Calculated properties

formula & space group & case & method & remark & typical nearest-neighbor distance d(F–F) [angstrom] & typical shortest F–Ir distance for each F atom [angstrom] & typical shortest F–Al distance for each F atom [angstrom] & typical nearest-neighbor distance d(Ir–Ir) [angstrom] & typical shortest Ir–Al distance for each Ir atom [angstrom] & typical nearest-neighbor distance d(Al–Al) [angstrom] \\
\hline
IrAl & Pm-3m & randomly placed F atoms on Ir sites, 2.8 per 100 lattice sites, or 6% of the Ir sites & PBEsol & many defects may have changed form on relaxing & 4.75 & 2.65 & 1.98 & 2.96 & 2.57 & 2.96 \\